Computed values

Cl at the coincidence interface of Mo(110) with Si-terminated 3C-SiC(111) (most stable interstitial site, one solute atom per 0.84 nm², matched at 6:5 surface cells, rotated by 19.5°, SiC strained by 2.3% and 0.2%) was studied in r²SCAN (remark: not checked against measurements; an idealized interface, with no sites tried inside the SiC), where its solute segregation energy, referenced to a substitutional site in bulk Mo (negative values favour segregation) equals -1.75 eV.